Ge (Fd-3m) with Mg on 0.781% of the Ge sites (3.4×10²⁰ cm⁻³), periodic array of neutral dopants, at the undoped r2SCAN lattice, no spin-orbit coupling, conduction band edge taken at L / TASK on r2SCAN geometries (remark: the same calculation in HSE06 missed its lab check) / optical band gap widening of the undoped host with the same number of holes in the rigid-band model 0.671 eV / rigid-band optical mass of the undoped host at the same hole density 0.267 m₀ / bare plasma energy for the same number of holes in the rigid bands of the undoped host 1.88 eV